Sr2AgZn (#38) was studied in MACE-MPA-0 (machine-learned potential) (remark: without LO-TO splitting), where its highest phonon wavenumber at q = 0 (without LO–TO splitting) equals 121 cm^-1.
C3Ge2Si (#156) was studied in DFT (PBEsol), where its formation energy from the elements equals 0.2 eV/atom.
CaGa2O4 (#4) was studied in DFT (r2SCAN), where its formation energy from the elements equals -2.4 eV/atom.
Ta2Ti2GeSi (P4mm) (+0.75% shear strain between [110] and [001]) was studied in HISS+SOC, where its electronic density of states near the Fermi level (within about 0.2 eV) equals 0.362 states/eV per atom, its strain energy per atom equals 0.225 meV per atom and its shearing stress (τ) equals 0.623 GPa.
Within optB86b-vdW, ordered Cd2PdGa0.5Al0.5 (#187) is found to have an atomic volume of 18 Å³ per atom.
SrCaNI (P-6m2) was studied in TASK, where its average electron effective mass equals 0.68 m_e.
Within r2SCAN+D3(BJ), K3Ga3S3Te2Se (#157) (keeping the Tl3Ga3S3Te2Se lattice) (remark: doubtful: a control may not isolate what it is meant to, or may not be quite as described) is found to have a min. optical phonon freq. at Γ (imag. as negative) of -36.83 cm^-1.
Pd5Tl (Cmmm) was studied in DFT (r2SCAN), where its electronic density of states near the Fermi level (within about 0.2 eV) equals 0.894 states/eV per atom.
SnGeO4 (I-4m2) (-2.4% biaxial strain in the (001) plane, other dimensions held) was studied in GW (G0W0 from r2SCAN), where its calculated minimum direct energy gap equals 4.828 eV.
Within DFT (PBEsol), Sr2Au (#225) is found to have a formation energy from the elements of -0.5 eV/atom.
Within GFN1-xTB (tight binding), NbMoS3Se (#156) (uniaxial [11-20] strain of +0.75%) (remark: doubtful: it relaxed to a cell whose proportions differ from the given one's by over 8%) is found to have an electronic density of states near the Fermi level (within about 0.2 eV) of 0.792 states/eV per atom, a strain energy per atom of 0.392 meV per atom and a uniaxial tensile stress (negative in compression) of 0.851 GPa.
MgPb2Sn2S5 (#160) was studied in DFT (PBEsol) (remark: without LO-TO splitting), where its highest phonon wavenumber at q = 0 (without LO–TO splitting) equals 272 cm^-1.
Within DFT (r2SCAN), Mo4V2C3 (#157) is found to have a crystallographic density Dx of 8.070 g/cm³, an average nearest-neighbour interatomic distance of 2.056 Å, a lattice constant a of 5.200 Å, a length of lattice vector c of 4.584 Å and an avg. NN distance at the Mo site (3 neighbors) of 2.105 Å.
RbHgInF6 (#149) was studied in SevenNet-0 (machine-learned potential), where its min. optical phonon freq. at Γ (imag. as negative) equals 43.80 cm^-1.
LaCN2Br (#11) (keeping the LaCN2Cl lattice) was studied in DFT (r2SCAN), where its static dielectric constant κ equals 12.
Within HISS, HfNiSi (P4/nmm) is found to have a min. optical phonon freq. at Γ (imag. as negative) of 113.8 cm^-1.